Computed values

One impact of a neutral 25 eV He atom on bare W(100) surface (incident along the normal, on a line that passes 0.77 Å from W at the top and 1.23 Å from W 1.5 Å below the top, slab at 0 K, depths below the host's highest atom, negative above it) was studied in r2SCAN molecular dynamics (remark: one trajectory, not a mean), where its projectile depth d(t = 12.6 fs) equals -0.32 Å, its projectile depth d(t = 14.6 fs) equals -0.21 Å, its projectile depth d(t = 18.5 fs) equals -0.10 Å, its projectile depth d(t = 20.1 fs) equals -0.13 Å, its projectile depth d(t = 27.5 fs) equals -0.78 Å and its projectile depth d(t = 31.7 fs) equals -1.80 Å.